[r²SCAN with half a core hole] amorphous In-Ga oxide (In:Ga = 2:1), O atom (neighbours In at 2.05 Å (which has 5 O), In at 2.06 Å (5 O), In at 2.16 Å (6 O); 2.6 Å from the defect) at an O vacancy (charge +2; the missing O was bonded to 4 In; nearest metals In at 2.3 Å, In at 2.4 Å, In at 2.5 Å, In at 2.8 Å and In at 3.0 Å) (remark: such values missed their lab check; a learned potential made the glass): O K-edge absorption onset shift relative to the same atom without the defect = -0.21 eV, shift in the center of gravity of the O K-edge absorption relative to the same atom without the defect = 0.01 eV
[r²SCAN with a full core hole] indium gallium oxide (amorphous, 1 In per 1 Ga), O atom (of a hydroxyl; neighbours Ga at 1.95 Å (which has 5 O), In at 2.16 Å (5 O); H at 0.975 Å; 0.98 Å from the defect) at interstitial H (charge +1; as a hydroxyl; nearest metals Ga at 2.4 Å, Ga at 2.4 Å, In at 2.8 Å, In at 2.9 Å and Ga at 3.0 Å) (remark: such values missed their lab check; a learned potential made the glass; includes a lasting rearrangement of the glass): O K-edge absorption onset shift relative to the same atom without the defect = 1.46 eV, shift in the center of gravity of the O K-edge absorption relative to the same atom without the defect = 0.91 eV
[LAK with a full core hole on r²SCAN geometries] amorphous oxide with a metal composition of In:Ga:Zn = 2:1:1, O atom (of a hydroxyl; neighbours Ga at 1.88 Å (which has 4 O), Ga at 1.92 Å (5 O); H at 0.981 Å; 0.98 Å from the defect) at interstitial H (charge +1; as a hydroxyl; nearest metals Ga at 2.4 Å, Ga at 2.6 Å, Ga at 2.8 Å, In at 3.1 Å and Zn at 3.1 Å) (remark: such values missed their lab check; a learned potential made the glass): O K-edge absorption onset shift relative to the same atom without the defect = 1.92 eV, shift in the center of gravity of the O K-edge absorption relative to the same atom without the defect = 1.15 eV
[LAK with a full core hole on r²SCAN geometries] InGaZnO4 quenched into the amorphous state at 270 K ps⁻¹, O atom (neighbours Ga at 1.99 Å (which has 5 O), In at 2.06 Å (4 O), In at 2.07 Å (5 O); 3.16 Å from the defect) at an O vacancy (charge 0; the missing O was bonded to 2 In, 1 Ga and 1 Zn; nearest metals Zn at 1.8 Å, In at 1.9 Å, In at 2.7 Å, Ga at 3.3 Å and Ga at 3.5 Å) (remark: such values missed their lab check; a learned potential made the glass; includes a lasting rearrangement of the glass): O K-edge absorption onset shift relative to the same atom without the defect = -0.58 eV, shift in the center of gravity of the O K-edge absorption relative to the same atom without the defect = 0.15 eV
[r²SCAN with half a core hole] indium zinc oxide (amorphous, 1 In per 2 Zn), O atom (neighbours Zn at 1.93 Å (which has 4 O), Zn at 2.01 Å (5 O), Zn at 2.10 Å (4 O), In at 2.14 Å (5 O); 2.03 Å from the defect) at an O vacancy (charge +2; the missing O was bonded to 2 In and 2 Zn; nearest metals In at 2.4 Å, In at 2.4 Å, Zn at 2.5 Å, Zn at 2.5 Å and Zn at 2.8 Å) (remark: such values missed their lab check; a learned potential made the glass; includes a lasting rearrangement of the glass): O K-edge absorption onset shift relative to the same atom without the defect = 0.14 eV, shift in the center of gravity of the O K-edge absorption relative to the same atom without the defect = -0.42 eV
[r²SCAN with a full core hole] indium gallium oxide (amorphous, 1 In per 2 Ga), O atom (neighbours Ga at 1.85 Å (which has 4 O), Ga at 1.87 Å (4 O), Ga at 1.91 Å (4 O); 2.35 Å from the defect) at an O vacancy (charge +2; the missing O was bonded to 4 Ga; nearest metals Ga at 2.1 Å, Ga at 2.1 Å, Ga at 2.1 Å, Ga at 2.2 Å and Ga at 3.3 Å) (remark: such values missed their lab check; a learned potential made the glass): O K-edge absorption onset shift relative to the same atom without the defect = 0.00 eV, shift in the center of gravity of the O K-edge absorption relative to the same atom without the defect = 0.11 eV
[r²SCAN with half a core hole] amorphous oxide with a metal composition of In:Ga:Zn = 1:4:1, O atom (neighbours Ga at 1.85 Å (which has 4 O), Ga at 1.95 Å (5 O), In at 2.10 Å (5 O); 2.66 Å from the defect) at an O vacancy (charge 0; the missing O was bonded to 3 In and 1 Ga; nearest metals Ga at 1.6 Å, In at 1.8 Å, In at 2.6 Å, In at 2.7 Å and Ga at 3.2 Å) (remark: such values missed their lab check; a learned potential made the glass): O K-edge absorption onset shift relative to the same atom without the defect = -0.26 eV, shift in the center of gravity of the O K-edge absorption relative to the same atom without the defect = -0.12 eV
[LAK with a full core hole on r²SCAN geometries] amorphous In-Ga-Zn oxide (In:Ga:Zn = 2:1:3), O atom (of a hydroxyl; neighbours Zn at 1.99 Å (which has 4 O), Zn at 2.13 Å (4 O), Zn at 2.16 Å (5 O); H at 0.987 Å; 0.99 Å from the defect) at interstitial H (charge +1; as a hydroxyl; nearest metals Zn at 2.3 Å, Zn at 2.5 Å, Zn at 2.5 Å, Zn at 2.6 Å and Ga at 2.8 Å) (remark: such values missed their lab check; a learned potential made the glass): O K-edge absorption onset shift relative to the same atom without the defect = 1.98 eV, shift in the center of gravity of the O K-edge absorption relative to the same atom without the defect = 0.87 eV
[LAK with a full core hole on r²SCAN geometries] amorphous In-Ga-Zn oxide (In:Ga:Zn = 2:3:1), O atom (neighbours Ga at 1.82 Å (which has 3 O), Zn at 1.97 Å (4 O), In at 2.26 Å (6 O); 1.74 Å from the defect) at an O vacancy (charge 0; the missing O was bonded to 1 In, 1 Ga and 1 Zn; nearest metals Ga at 1.4 Å, Zn at 2.0 Å, In at 2.0 Å, In at 3.3 Å and Zn at 3.4 Å) (remark: such values missed their lab check; a learned potential made the glass): O K-edge absorption onset shift relative to the same atom without the defect = 0.39 eV, shift in the center of gravity of the O K-edge absorption relative to the same atom without the defect = 0.38 eV
[r²SCAN with a full core hole] amorphous oxide with a metal composition of In:Ga:Zn = 5:1:3, O atom (neighbours Zn at 1.95 Å (which has 4 O), In at 2.10 Å (5 O), In at 2.20 Å (5 O), In at 2.37 Å (6 O); 1.8 Å from the defect) at an O vacancy (charge +2; the missing O was bonded to 2 In and 2 Zn; nearest metals Zn at 1.8 Å, Zn at 2.0 Å, In at 2.4 Å, In at 2.4 Å and Ga at 3.1 Å) (remark: such values missed their lab check; a learned potential made the glass; includes a lasting rearrangement of the glass): O K-edge absorption onset shift relative to the same atom without the defect = 0.21 eV, shift in the center of gravity of the O K-edge absorption relative to the same atom without the defect = 0.08 eV
[LAK with a full core hole on r²SCAN geometries] amorphous Ga2O3, O atom (of a hydroxyl; neighbours Ga at 1.88 Å (which has 4 O), Ga at 1.96 Å (5 O); H at 0.982 Å; 0.98 Å from the defect) at interstitial H (charge +1; as a hydroxyl; nearest metals Ga at 2.5 Å, Ga at 2.5 Å, Ga at 2.7 Å, Ga at 2.9 Å and Ga at 3.1 Å) (remark: such values missed their lab check; a learned potential made the glass): O K-edge absorption onset shift relative to the same atom without the defect = 1.78 eV, shift in the center of gravity of the O K-edge absorption relative to the same atom without the defect = 0.99 eV
[LAK with a full core hole on r²SCAN geometries] amorphous oxide with a metal composition of In:Ga:Zn = 1:1:2, O atom (neighbours Ga at 1.95 Å (which has 4 O), Zn at 2.05 Å (4 O), Ga at 2.14 Å (3 O), Ga at 2.19 Å (5 O); 2.92 Å from the defect) at an O vacancy (charge 0; the missing O was bonded to 2 Ga and 1 Zn; nearest metals Ga at 1.5 Å, Ga at 1.8 Å, Ga at 3.2 Å, Zn at 3.3 Å and Zn at 3.4 Å) (remark: such values missed their lab check; a learned potential made the glass; includes a lasting rearrangement of the glass): O K-edge absorption onset shift relative to the same atom without the defect = -0.11 eV, shift in the center of gravity of the O K-edge absorption relative to the same atom without the defect = -0.27 eV